DFT results

| formula | space group | system | functional | transverse speed of sound in a polycrystal [km/s] | elastic Debye temperature [K] |
|---|---|---|---|---|---|
| tetragonal Nb$_{4}$ZrFe$_{5}$ | P4/mmm | at 6 GPa | DFT (PBEsol) | 2.562 | 359.1 |
| orthorhombic Cd$_{6}$SSe$_{2}$Te$_{3}$ | Pmm2 | - | N12 | 1.674 | 178.6 |
| MnCo2Ni9 | P4/mmm | - | DFT (r2SCAN) | 2.856 | 431.8 |
| GdPdSn | P-62m | - | DFT (PBEsol) | 2.174 | 260.2 |
| trigonal Co$_{6}$NiGe$_{4}$ | P3m1 | - | DFT (PBEsol) | 2.745 | 403.0 |
| orthorhombic ordered Ti$_{2}$IrSi$_{1.5}$Ge$_{0.5}$ | Immm | - | PET-OMat-S (machine-learned potential) | 3.492 | 468.1 |
| TaCu | P21/m | - | DFT (r2SCAN) | 1.983 | 271.1 |
| trigonal ordered In$_{0.25}$Al$_{0.75}$Sb$_{0.25}$As$_{0.75}$ | P3m1 | - | DFT (PBEsol) | 2.673 | 300.6 |
| hexagonal Mn$_{4}$CuC$_{2}$As | P-6m2 | on the lattice of Mn4AuC2As | DFT (r2SCAN) | 2.864 | 416.4 |
| Ta4CoNi | Cccm | - | EAM (force field) | 1.831 | 245.7 |
| tetragonal Fe$_{7}$Pt | I4/mmm | - | DFT (PBEsol) | 2.936 | 428.9 |
| CaRuCuSi2 | C2 | - | MACE-MPA-0 (machine-learned potential) | 3.150 | 407.2 |
| SrRu2GeAs | Cm | - | PET-OMAD-S (machine-learned potential) | 2.709 | 336.7 |
| monoclinic CaCd$_{2}$S$_{3}$ | C2/m | on the lattice of CaMg2S3 | HSE12 | 2.952 | 366.7 |
| orthorhombic ordered Mg$_{0.25}$Cd$_{0.25}$Hg$_{0.5}$S | Pmm2 | - | DFT (r2SCAN) | 1.734 | 199.0 |
| tetragonal CrPt$_{2}$Zn | P4/mmm | - | DFT (r2SCAN) | 2.368 | 324.7 |